Calculated properties

compound, symmetry, system, theory, remark, energy released on relaxing charge state -2 from the equilibrium geometry of charge state -3 to its own [eV], "Huang–Rhys factor in charge state -2, starting from the geometry of charge state -3", "energy of the effective phonon mode at charge -2, 1D configuration coordinate for the -2/-3 transition [meV]", energy released on relaxing charge state -3 from the equilibrium geometry of charge state -2 to its own [eV], "Huang–Rhys factor in charge state -3, starting from the geometry of charge state -2", "energy of the effective phonon mode at charge -3, 1D configuration coordinate for the -2/-3 transition [meV]"
monoclinic hafnium oxide, P21/c, "Li_Hf, net spin 1 μB at charge -2 and 0 μB at charge -3", HISS, one charge is never the lowest (negative U); such values missed their lab check, 1.56, 42, 33, 1.65, 40, 37